Crystal & Space group & System & Theory & Remark & E$_{surf}$ [J/m2] \\
\hline
(100) Zr$_{2}$AuC surface & Cmcm, no. 63 & 8.1 Å film & AM05 & doubtful: it includes the strain energy of another functional's geometry & 2.40 \\
(010) MoBiO$_{4}$ surface & Pnc2, no. 30 & 8.1 Å film & optB86b-vdW & doubtful: it includes the strain energy of another functional's geometry & 0.55 \\
(010) PtSbSe surface & Pmn2$_{1}$, no. 31 & 10.3 Å film & SCAN+rVV10 & doubtful: it includes the strain energy of another functional's geometry & 1.52 \\
(110) YSc$_{2}$Al surface & P4mm, no. 99 & 11.7 Å film & DFT (LDA) & doubtful: it includes the strain energy of another functional's geometry & 1.24 \\
(100) ZrNbN surface & P4/nmm, no. 129 & 6.6 Å film & DFT (r2SCAN) & - & 2.45 \\
In2AsBi & I-42d & (110) surface, 6.9 Å film & sX-LDA & doubtful: it includes the strain energy of another functional's geometry & 0.52 \\
Sc6RhAs2 & P-62m & (10-10) surface, 6.3 Å film & DFT (r2SCAN) & - & 0.98 \\
(101) TiCuGeSi surface & P4/nmm, no. 129 & 10.0 Å film & DFT (r2SCAN) & - & 1.89 \\
(110) ZnBr$_{2}$ surface & I$\bar{4}$2d, no. 122 & 10.2 Å film & DFT (PBEsol) & - & 0.23 \\
(10$\bar{1}$1) V$_{4}$Cr$_{2}$Mn$_{3}$ surface & P$\bar{3}$m1, no. 164 & 12.6 Å film & SOGGA & doubtful: it includes the strain energy of another functional's geometry & 3.68 \\
CaBiO2Cl & P21/m & (110) surface, 10.2 Å film & DFT (LDA) & doubtful: it includes the strain energy of another functional's geometry & 0.60 \\
Mn2Pt6Ni & Fmmm & (001) surface, 11.6 Å film & SOGGA & not the ground state; doubtful: it includes the strain energy of another functional's geometry & 2.49 \\
(100) SrCa$_{2}$Zn$_{2}$ surface & Cmmm, no. 65 & 6.6 Å film & PET-OMAD-S (machine-learned potential) & - & 0.52 \\
(100) Pd$_{2}$Au$_{6}$Al surface & C2/m, no. 12 & 21.1 Å film & HISS & doubtful: it includes the strain energy of another functional's geometry & 1.04 \\
(311) BaBi$_{3}$ surface & Pm$\bar{3}$m, no. 221 & 9.1 Å film & r2SCAN+SOC & doubtful: it includes the strain energy of another functional's geometry & 0.32 \\
(101) RhSn$_{2}$ surface & I4/mcm, no. 140 & 4.2 Å film & PET-OMat-S (machine-learned potential) & - & 0.79 \\
(11$\bar{2}$0) Hf$_{2}$GaN surface & R$\bar{3}$m, no. 166 & 4.8 Å film & BLYP & doubtful: it includes the strain energy of another functional's geometry & 1.48 \\
(11$\bar{2}$0) Au$_{2}$SbTe surface & R$\bar{3}$m, no. 166 & 6.1 Å film & MACE-MPA-0 (machine-learned potential) & - & 0.41 \\
Bi3SbSe6 & P21/m & (010) surface, 6.1 Å film & N12 & doubtful: it includes the strain energy of another functional's geometry & 0.25 \\
Tl2Cu2GeTe4 & Fmm2 & (110) surface, 12.4 Å film & MACE-MPA-0 (machine-learned potential) & - & 0.09 \\
(010) Na$_{2}$ZrSe$_{3}$ surface & C2/m, no. 12 & 12.0 Å film & DFT (r2SCAN) & doubtful: it includes the strain energy of another functional's geometry & 0.74 \\
(11$\bar{2}$0) Cd$_{4}$ZnSSe$_{4}$ surface & R3m, no. 160 & 6.3 Å film & DFT (r2SCAN) & - & 0.40 \\
(010) V$_{4}$Cr$_{3}$ surface & Cm, no. 8 & 5.8 Å film & BLYP & doubtful: it includes the strain energy of another functional's geometry & 2.63 \\
(101) Au$_{2}$Sn surface & I4/mmm, no. 139 & 13.6 Å film & DFT (r2SCAN) & - & 0.57 \\
(001) RbAgS$_{3}$ surface & C2/c, no. 15 & 14.0 Å film & hybrid DFT (HSE06) & - & 0.08 \\
(100) HfNb$_{2}$Ga$_{2}$ surface & P4/mbm, no. 127 & 14.0 Å film & DFT (PBEsol) & - & 2.71 \\
(100) Ca$_{2}$CdAs$_{2}$ surface & Cmc2$_{1}$, no. 36 & 8.6 Å film & DFT (r2SCAN) & - & 0.99 \\
(11$\bar{2}$0) TaMo$_{6}$ surface & R$\bar{3}$, no. 148 & 17.6 Å film & HSE12 & doubtful: it includes the strain energy of another functional's geometry & 3.63 \\
K2Se5 & C2/m & (010) surface, 12.4 Å film & HSE12s & doubtful: it includes the strain energy of another functional's geometry & 0.23 \\
K5H4F & Immm & (100) surface, 3.9 Å film & hybrid DFT (HSE06) & - & 0.28 \\
BeO & F-43m & (110) surface, 5.4 Å film & SevenNet-0 (machine-learned potential) & - & 1.27 \\
(001) HfMoGe surface & Pnma, no. 62 & 12.4 Å film & r2SCAN+SOC & doubtful: it includes the strain energy of another functional's geometry & 2.30 \\